At the HSE level, a neutral oxygen interstitial (O(i)) in NiAl in I41/amd (36-atom host supercell) shows a density of states within about 0.4 eV of the Fermi level of 0.176 states/eV per atom.
At the HSE level, MnP-type WP in Pnma (remark: doubtful: it includes the strain energy of another functional's geometry) shows a formation energy of -0.41 eV/atom.
According to GGA-PBEsol, WPt6Ni in P4/mmm has a lattice constant a of 3.890 Å, a lattice constant c of 7.674 Å, a density of 20.21 g/cm³, a mean distance to the nearest neighbour of 2.730 Å and a mean distance from Pt to its 12 nearest neighbours of 2.738 Å.
According to HSE, a cobalt substitutional on nickel (Co(Ni)) (next to 1 Ge, 3 Ni, 6 Ru and 4 Si) in Ru2Ni5Ge2Si2 in P3m1 (site fraction 1/15) has a density of states within about 0.4 eV of the Fermi level of 0.291 states/eV per atom.
At the r2SCAN-L level, a neutral vacancy on the nitrogen sublattice (V(N)) (site 1 of 2) in In8N3As5 in I-4m2 (vs. pure elements, 32 atoms/cell) (remark: doubtful: it includes the strain energy of another functional's geometry) shows a formation energy of 0.49 eV.
According to r2SCAN+SOC, MoB-type WB has a density of states within about 0.2 eV of the Fermi level of 0.284 states/eV per atom.
At the GGA-PBEsol level, neutral hafnium on the indium site (Hf(In)) in HfNbIn in I4mm (27-atom host supercell) shows a density of states within about 0.4 eV of the Fermi level of 0.984 states/eV per atom.
At the r²SCAN level, CaNi6As4 in P-6m2 shows a density of states within about 0.4 eV of the Fermi level of 0.568 states/eV per atom.
According to r2SCAN+SOC, an yttrium substitutional on scandium (Y(Sc)) (6-fold site) in Sc8C3NS3 in R-3m (site fraction 1/16) has a density of states within about 0.4 eV of the Fermi level of 0.304 states/eV per atom.
At the HSE level, the (010) facet of Cu3O2F2 in P21/c (9.0 Å thick) (remark: doubtful: two programs disagree under PBEsol) shows a largest spin moment on one atom of 0.776 μB.
Experimentally, undoped CuInTe2 (chalcopyrite, I-42d) has a band gap of 0.95 eV (298 K). At the HISS+SOC level, Ga substituting for In in CuInTe2 in I-42d (1 in 8) shows a calculated widest gap near the Fermi level of 1.246 eV and a calculated gap between filled and empty levels of 1.246 eV.
According to evGW0@r2SCAN, Cs2As2P in Fmmm has a calculated band gap of 1.78 eV.